Computed values

| Crystal | Symmetry | Case | Method | Result |
|---|---|---|---|---|
| cubic Ba$_3$EuO$_4$ | Pm$\bar{3}$m | - | PBE | theoretical density 6.372 g cm⁻³; average nearest-neighbor distance ⟨d$_{NN}$⟩ 2.735 Å; lattice parameter a 5.470 Å; average distance from Eu to its 6 nearest neighbors 2.735 Å; average distance from Ba to its 6 nearest neighbors 2.735 Å |
| monoclinic RuNi$_7$Si$_4$ | C2/m | (100) surface plane, slab thickness = 5.1 Å | PBEsol | vacuum work function 4.44 eV |